hybrid DFT (HSE06) gives a-InGaZnO (In:Ga:Zn = 1:3:6) with one O atom replaced by F (O site originally coordinated by two Ga at 1.87 and 1.95 Å and two Zn at 1.99 and 2.33 Å) (remark: a learned potential made the glass; not checked against measurements; one site in one model) an E_CBM - E(+1/−1) of -0.43 eV. PBE0-D3(BJ)//ωB97X-D3(BJ) predicts that the gas-phase protolysis Ir(MeCp)(cod) + HI → Ir(cod)I + MeCpH (MeCpH: 1-methylcyclopentadiene, cod: 1,5-cyclooctadiene) (remark: the same calculation in ωB97M-V missed its lab check on activation energies; the saddle lies below the separated products) has a Δ‡H at 298 K (singlet PES, referenced to separated reactants) of 48.9 kJ/mol. DFT (r2SCAN) gives Pt3Bi2Se2 (space group I213) (r2SCAN structure) a Fermi velocity averaged over the Fermi surface of 6.71 ×10⁵ m/s. LAK on r2SCAN geometries predicts that an In atom (bonded to 5 O; to 6 O without the defect; 2.14 Å from the defect) at an O vacancy (charge 0; the missing O was bonded to 3 In and 1 Zn; nearest metals Zn at 1.8 Å, In at 1.9 Å, In at 2.1 Å, In at 2.2 Å and In at 3.6 Å) in amorphous In-Ga-Zn oxide (In:Ga:Zn = 2:1:1) (remark: such values missed their lab check, which had only other elements; a learned potential made the glass; includes a lasting rearrangement of the glass; the sign means little, as η is near 1) has a nuclear quadrupole interaction constant C_Q(¹¹⁵In) of 162 MHz. r2SCAN+rVV10 gives polar Pca2₁ ZrO2 containing Be on 3.12% of cation sites together with compensating O-site vacancies on 1.56% of O sites ((001) film, 0% epitaxial strain, one Zr31BeO63 SQS supercell) an average Bader charge of Be of 1.76 e, an average Bader charge of Zr of 2.69 e and an average Bader charge of O of -1.35 e. r2SCAN+rVV10 predicts that Hf(OiPr)4 adsorbed on α-cristobalite SiO2(101) with 4.9 single silanols per nm² (0.61 intact molecules per nm²) (remark: at best metastable, as a reacted form is lower in r2SCAN+rVV10) has a net Bader charge of the adsorbate of 0.06 e and a VL shift upon adsorption of -0.28 eV. DFT (r2SCAN) predicts that an O atom (bonded to 1 In and 2 Zn; 3.64 Å from the defect) at an O vacancy (charge +2; the missing O was bonded to 2 In and 2 Zn; nearest metals In at 2.2 Å, Zn at 2.5 Å, Zn at 2.5 Å, In at 2.7 Å and In at 3.2 Å) in amorphous InZnO_x (In/Zn = 1/3) (remark: such values missed their lab check; a learned potential made the glass) has a ¹⁷O QCC (C_Q) of 3.75 MHz and a quadrupole asymmetry parameter η of 0.06. PBEsol ΔSCF on HSE06 geometries predicts that a Hf atom (bonded to 5 O at 1.97 to 2.46 Å and 1 N at 2.05 Å; bonded to the added N; 0.9 Å into the amorphous HfO2 from the interface) at an O vacancy with added NH (charge +4; 1.3 Å into the amorphous In2O3 from the interface) in a stack of non-crystalline HfO2 layer over a non-crystalline In2O3 underlayer (remark: atoms' shifts narrowly missed their lab check; one small model of the interface; includes a wider rearrangement of the stack; atoms move off their sites; the passivant doesn't stay bonded at the defect; the frozen core made Hf's shifts 21% too large in test molecules) has a Hf 4f binding energy shift relative to the average inside the defect-free amorphous HfO2 of 0.23 eV, a Hf 4f core-level shift in the initial-state approximation, relative to the average for atoms inside the amorphous HfO2 in the absence of the defect of 0.49 eV and a screening contribution to the Hf 4f binding-energy shift with respect to the average inside the a-HfO2 without the defect of -0.26 eV. DFT (PBEsol) gives TiSi2 (space group Fddd) (C54 structure, axes b < a < c, in compression along [001], other stresses relaxed) a compressive true stress σ_true at 12% compressive strain of 65.3 GPa and a compressive true stress σ_true at 14% compressive strain of 76.6 GPa. PBE0-D3(BJ)//ωB97X-D3(BJ) predicts that gaseous GaH3 (name: gallium trihydride) (remark: not checked against measurements) has an adiabatic ionization energy (cation is a weakly bound complex of fragments) of 10.09 eV, a vertical first electron affinity of 0.25 eV, an adiabatic EA of 0.36 eV and a vertical detachment energy of the anion of 0.88 eV. rev-vdW-DF2 gives an ordered monolayer of the carboxylic acid C13H26O2 (R-COOH → RCOO* + H*, R = dodecyl, H* on a surface anion) on bare anatase TiO2(101) (5.17 molecules per nm², 2 per cell) (remark: this kind of calculation missed its lab check; such tilts were far too large) a mean chain tilt from the substrate normal of 21.5 °. HSE06 on r2SCAN geometries gives an O atom (bonded to 2 In and 1 Zn at 1.94 to 2.07 Å) in low-density amorphous InGaZnO4 (5.53 g/cm³) (defect-free, melt-quenched sample 5) (remark: such values missed their lab check; a learned potential made the glass) a ¹⁷O QCC (C_Q) of 5.01 MHz. ωB97M-V//r2SCAN+rVV10 predicts that the reaction Ga* + F* + H2(g) → GaH* + HF(g) at a top Ga atom (originally bonded to 3 F and 2 O) on fluorinated β-Ga2O3(010) with 11.6 F/nm² (1.37 nm² surface cell) (remark: not checked against measurements; a state may be metastable; the surface is metastable, as it has a lower form) has a ΔE_rxn for the ligand-uptake step of 0.82 eV. harmonic transition-state theory on rev-vdW-DF2 gives the splitting of adsorbed Al(CH3CH(CH2)CH3)Cl2 into surface-bound Al(CH3CH(CH2)CH3)Cl and one chlorine adatom on the Al/Sc-terminated (111) face of Al3Sc (remark: this method missed its lab check on barriers) a lg(k_fwd/s⁻¹) at 200 °C of 11.9, a lg(k_fwd/s⁻¹) at 300 °C of 12.0, a lg(k_fwd/s⁻¹) at 400 °C of 12.1, a log10 of the reverse rate constant in s⁻¹ at 300 °C, per site at unit coverages of 10.1 and a log10 of the reactive sticking coefficient at 300 °C of 0.0. ωB97X-D3(BJ) gives gaseous TiF2Cl⁺ (singlet, cation of: chlorodifluorotitanium) a harmonic wavenumber of normal mode 1 of 6 in order of increasing frequency of 124 cm-1, a harmonic wavenumber of normal mode 2 of 6 in order of increasing frequency of 171 cm-1, a harmonic wavenumber of normal mode 3 of 6 in order of increasing frequency of 206 cm-1, a harmonic wavenumber of normal mode 4 of 6 in order of increasing frequency of 569 cm-1, a harmonic wavenumber of normal mode 5 of 6 in order of increasing frequency of 852 cm-1 and a harmonic wavenumber of normal mode 6 of 6 in order of increasing frequency of 900 cm-1. DFT (r2SCAN) gives an In atom (bonded to 6 O; to 5 O without the defect; 3.65 Å from the defect) at an O vacancy holding two H (charge 0; as two H on metals; the missing O was bonded to 4 In; nearest metals In at 1.8 Å, In at 2.4 Å, In at 2.5 Å, In at 3.1 Å and In at 3.7 Å) in amorphous form of In2O3 (remark: not checked against measurements; a learned potential made the glass; with the core hole its sign may differ) an initial-state ΔBE(In 1s) vs. the In mean in the defect-free film of -0.02 eV and a ΔEB(In 1s, initial state) with respect to the same site in the defect-free cell of -0.27 eV.